Q: What does r²SCAN give for PdNi₂La₂ (P4/mbm)?
A: The average volume of lanthanum atoms by Bader partitioning is 21.4 Å³, the average volume of nickel atoms by Bader partitioning is 17.4 Å³ and the average volume of palladium atoms by Bader partitioning is 25.0 Å³.

Task: estimate the r²SCAN result for In₃Sr₄ (R-3).
Answer: hyperbolic bandwidth 0.00 eV and mean imaginary dielectric constant ε₂ due to interband transitions at wavelengths of 800 to 2500 nm 44